Simulation summary

| Crystal | Space group | Case | Theory | Remark | Result |
|---|---|---|---|---|---|
| CaMgP2O7 | P-1 | Li on Mg's site | r²SCAN with HSE06 band edges | further charges may be stable | E(-/0) - E_VBM 1.83 eV; E_CBM - E(-/0) 5.39 eV |
| clinopyroxene MgGeO3 | - | substitutional neodymium impurity at the magnesium site, site 4e, (x, y, z) = (0, 0.73, 0.25), μ limit with the lowest defect E_form | r²SCAN with HSE06 band edges | further charges may be stable | energy of formation for net charge +1 with the electron chemical potential at the VBM -1.39 eV |
| VTeSe4 | C2/m | - | r²SCAN+rVV10 | - | area-normalized exfoliation energy 19.6 meV/Å^2; energy cost per atom of exfoliating a layer 80 meV per atom; N(EF) of the monolayer 0.17 per eV per atom; monolayer band overlap 0.33 eV; Φ_monolayer 5.54 eV |
| Sr7Zr(BO3)6(11-20) slab | R-3, rhombohedral | terminated by O over half a layer of Sr and Sr, from the bulk band edges | r2SCAN meta-GGA | - | valence band maximum below the vacuum level 4.39 eV |
| LaAg3Al2 | P6/mmm | (10-10) surface, ending in half a plane of LaAg over Al | r2SCAN meta-GGA | - | surface energy 1.23 J/m² |
| ordered CuGaSe0.5S1.5 | C2, monoclinic | sulfur on the selenium site, defect formation energy minimized over growth conditions | r²SCAN with HSE06 band edges | - | defect formation enthalpy with the Fermi energy at midgap -0.01 eV |
| Y4N2S3 | Pnnm, orthorhombic | substitutional phosphorus impurity at the sulfur site, 4g site at (0.3, 0.8, 0) | HSE06 hybrid DFT | further charges may be stable | E(-/3+) - E_VBM 1.03 eV; E_CBM - E(-/3+) 1.10 eV |
| Ti2Ru3As2(0001) slab | R3m, rhombohedral | terminated by As over Ru and, on the other side, terminated by Ti over Ru and As | r2SCAN meta-GGA | - | γ_avg 1.60 J/m²; mean surface stress (fxx + fyy)/2 (tension positive) -0.6 N/m |